Computed values

Q: What does ωB97M-V/SMD//B3LYP-D4 with 12 explicit outer waters give for the aqueous half-reaction [MoOF3(H2O)2] + H⁺ + e⁻ ⇌ [MoF3(OH)(H2O)2] (remark: the method's mean absolute error on like measurements is 0.19 V)?
A: The standard reduction potential vs SHE is -0.20 V.